near-interface dangling-bond defect on a C atom bonded to three Si atoms, in SiO2 on the polar (0001)/(000-1) surfaces of 4H-SiC, 0.8 Å into the 4H-SiC from interface 2, the C face, (000-1), of 4H-SiC against SiO2, total charge 0, reaction: C• + H2O → C-OH + H by HISS (remark: one path at one site in one model; the released atom ends up bonded, not free; an end point may not be fully relaxed; not checked against measurements) => energy at the top of the minimum-energy path relative to the unreacted neutral dangling bond and isolated H2O 3.17 eV, FS energy referenced to the separated reactants, neutral dangling bond and gas-phase H2O 2.10 eV
near-interface Si dangling bond with two O and one Si back-bonds at SiO2 on Si(001) (model 2), 0.9 Å into the amorphous SiO2 from interface 1, total charge 0, reaction: Si• + H2O → Si-OH + H by RPBE (remark: one path at one site in one model; the bonds that change differ from those named; not checked against measurements) => energy at the top of the minimum-energy path relative to the unreacted neutral dangling bond and isolated H2O 0.83 eV, FS energy referenced to the separated reactants, neutral dangling bond and gas-phase H2O 0.42 eV